Compound, Symmetry, Functional, Calculated minimum direct band gap [eV], Calculated fundamental gap including spin–orbit effects [eV]
strontium molybdate(VI) (SrMoO4), "Cmcm, No. 63", HSE06, 5.45, 5.45